DFT results

optB88-vdW//rev-vdW-DF2 run on reaction CH* → C* + H* on Ni/Si-terminated NiSi(010) (axes b < a < c) (remark: not checked against measurements) finished: ΔrE for separately adsorbed species = 0.47 eV
r2SCAN meta-GGA run on added calcium atom in amorphous SiOₓ at x = 1.5, cell average, taking the minimum-energy configuration from each cell (remark: not checked against measurements; the glass is a bond-switching model; charge or spin leaves the guest in some cells) finished: transition level ε(0/1+) measured from the VBM = 1.82 eV
rev-vdW-DF2 run on SiH3Cl adsorbed on bare Rh(111), coverage 1.01 per nm², reacted: split into SiCl (on Rh) and 3 × H (on Rh), 3 Si-H bonds opened finished: shortest adsorbate–surface Si–Rh distance = 2.29 Å
transition-state theory on RPBE//r2SCAN+rVV10 run on a-Si3N4 slab carrying 4.3 F and 4.3 NH per nm² of surface, etch step (*N)2SiF2 + CHF3(g) → (*N)SiF3 + *N(CHF2) (CHF3 breaking the Si-N back bond; once the site has reacted with 1 HF), at the Si atom initially bonded to two F (1.58, 1.58 Å) and two N (1.72, 1.74 Å), 1.72 Å bond cleaved, 1.16 nm² surface cell (remark: r2SCAN+rVV10 missed its lab check on barriers; its edge-sharing tetrahedra may be unusually reactive; one patch of a glass that a learned potential made; one site of one small amorphous model; the surface is metastable, as it has a lower form) finished: log10 of the rate of passage through the TS in s⁻¹ per free site from the gas-phase reactant at 1 Torr and 25 °C = -51.9, log10 of the rate of passage through the TS in s⁻¹ per free site from the gas-phase reactant at 1 Torr and 250 °C = -28.8, log10 of the rate of passage through the TS in s⁻¹ per free site from the gas-phase reactant at 1 Torr and 600 °C = -16.2
harmonic transition-state theory on rev-vdW-DF2 run on decomposition of adsorbed SiCl3N(C(CH3)(NCH3))(CH3) to adsorbed Me-amd and SiCl3 on Si-terminated MnP-type RhSi(011) (lattice parameters b < a < c), Me-amd: N,N'-dimethylacetamidinate (remark: this method missed its lab check on barriers; a lower, chelated state may have been missed; a lower path, on which other bonds change too, may exist; only an estimate, as no saddle converged) finished: log10 k_fwd (s⁻¹) at 200 °C = -0.5, log10 k_fwd (s⁻¹) at 300 °C = 2.1, log10 k_fwd (s⁻¹) at 400 °C = 4.0
PBEsol ΔSCF on r2SCAN+rVV10 geometries run on hydroxylated (-111) facet of m-ZrO2 bearing 2.3 terminal and 2.3 bridging OH groups plus 2.3 adsorbed H2O per nm², surface Zr atom (bonded to 6 O; 2.1 Å below the surface's top heavy atom; one of 3 alike) (remark: its lab check passed, but had no case like this; its calibration, in a metal, may not carry over; less sure for a transition metal in a compound) finished: Zr 3d5/2 binding energy (referenced to the vacuum level, calibrated to one measured line) = 186.08 eV
r2SCAN meta-GGA run on amorphous InGaZnO4 of low density (5.24 g/cm³), Zn atom (bonded to 4 O; 3.60 Å from the defect) at interstitial H (charge +1; as a hydroxyl; nearest metals Zn at 2.4 Å, In at 2.5 Å, In at 2.7 Å, In at 2.7 Å and Zn at 3.6 Å) (remark: not checked against measurements; a learned potential made the glass; without the cell's charged background, about 0.2 eV higher per unit of positive charge; with the core hole its sign may differ) finished: Zn 1s BE shift (initial state only) vs. mean Zn BE of the defect-free film = 0.17 eV, ΔEB(Zn 1s, initial state) with respect to the same site in the defect-free cell = 0.12 eV
PBEsol on rescaled r2SCAN geometries run on niobium carbide (space group Fm-3m), bound H–vacancy pair, with the vacancy on the C site,, H coordinated by 6 Nb, vacancy formation energy included, H referenced to H2 gas and removed C to elemental C (remark: not checked against measurements; the defect's cell may have distorted, which slightly raises its energy) finished: energy of solution ΔE_sol (ZPE not included) = -0.12 eV, solution energy E_sol with r²SCAN ZPE = -0.13 eV
r2SCAN meta-GGA run on amorphous InGaZnO_x (In/Ga/Zn molar ratio 3/1/2), O atom (bonded to 1 Ga and 3 Zn; 2.96 Å from the defect) at an O vacancy (charge +2; the missing O was bonded to 1 In, 1 Ga and 2 Zn; nearest metals Zn at 2.6 Å, Zn at 2.9 Å, Ga at 3.1 Å, In at 3.1 Å and In at 3.4 Å) (remark: such values missed their lab check; a learned potential made the glass; includes a lasting rearrangement of the glass) finished: ¹⁷O NMR quadrupolar coupling parameter C_Q = 3.27 MHz, quadrupolar asymmetry parameter ηQ = 0.53
r2SCAN on r2SCAN+rVV10 geometries run on clean CoSi2(111) with the surface stacking sequence Si/Co/Si, C atom (bonded to H and 2 C, and to Co of the surface; one of 2 alike) of intact adsorbed CpH, adsorbed at a surface density of 0.91 × 10¹⁴ per cm² finished: ground-state q_Bader(C) = -0.18 e, Bader charge on C in the core-hole state, including the charge of the hole = -1.23 e, change in adsorbate Bader electron population from the ground state to the core-hole state (overestimates electron transfer) = 0.79
PW6B95-D3(BJ)//ωB97X-D3(BJ) run on product complex of the gas-phase reaction CH3CH2OH + Si(OH)3(Si(OH)3) → SiH(OH)3 + Si(OH)3(OCH2CH3), singlet; second reactant: a molecular model of an oxygen vacancy, which is an Si-Si bond; surface modeled: silica (remark: not checked against measurements) finished: relative enthalpy ΔH at 298 K (isolated reactants taken as zero) = -181.4 kJ/mol
harmonic transition-state theory on rev-vdW-DF2 run on reaction SiHOH* → OH* + SiH* on Ru/Si-terminated CsCl-type RuSi(110) (remark: this method missed its lab check on barriers) finished: log10 k_fwd (s⁻¹) at 200 °C = 0.1, log10 k_fwd (s⁻¹) at 300 °C = 2.2, log10 k_fwd (s⁻¹) at 400 °C = 3.7, log10 of the reverse rate constant in s⁻¹ at 300 °C, per site at unit coverages = 9.4
r2SCAN+rVV10 run on TiN(100) surface carrying 16.8 adsorbed fluorine atoms per nm², with no adsorbates beforehand, surface unit cell of 0.71 nm² (remark: a rebuilt layer, which a real surface needn't reach; from a provisional projection; the slab may be too thin) finished: ICOHP_avg(F–Ti) for introduced F bound to 2 Ti (the highest of them more than 0.6 Å above that F) = -3.50 eV, average F-Ti bond order (ICOBI) for added F bonded to 2 Ti (at least one of them more than 0.6 Å above the F) = 0.39
r2SCAN+rVV10 run on Pt/o-HfO2/Pt stack in short circuit ((001)-oriented Pca2_1 film, (111)-oriented metal), 8 cation planes thick, fcc Pt strained to fit the film, abrupt single-domain model, polarization counted from cubic fluorite, planes counted from the interface that the polarization points away from (remark: not checked against measurements; the electrode is strained by up to 6.2%; an electrode reconstructed) finished: average cation Bader charge in cation layer 1 = 2.61 e, average cation Bader charge in cation layer 2 = 2.66 e, average cation Bader charge in cation layer 3 = 2.65 e, average cation Bader charge in cation layer 4 = 2.66 e, average cation Bader charge in cation layer 5 = 2.66 e, average cation Bader charge in cation layer 6 = 2.66 e
B2GP-PLYP-D3(BJ)//ωB97X-D3(BJ) run on gaseous Mo(MeCp)(CO)2(NO), name: dicarbonyl(methylcyclopentadienyl)(nitrosyl)molybdenum (remark: not checked against measurements) finished: vertical first electron affinity = -0.24 eV
optB88-vdW on rev-vdW-DF2 geometries run on clean (001) surface of monoclinic WO3, ordered monolayer of the thiol C6H5F9S (R-SH → RS* + H*, R = 1H,1H,2H,2H-perfluorohexyl, H* on a surface anion), areal density 1.84 nm⁻², 1-molecule supercell (remark: not checked against measurements; protons moved, so the layer isn't quite the equation's product) finished: ΔE_rxn per molecule (vs uncoated surface + gas, negative if favourable) = -1.65 eV